crystal; symmetry; method; maximum local spin moment [μB]; Voigt-Reuss-Hill Poisson ratio ν_VRH; longitudinal wave velocity of the polycrystalline aggregate [km/s]; speed of sound (shear waves, polycrystal) [km/s]; Debye temperature derived from elastic moduli [K]
CoPd7; Fm-3m, no. 225; GGA-PBEsol; 2.164; 0.345; 5.039; 2.449; 338.5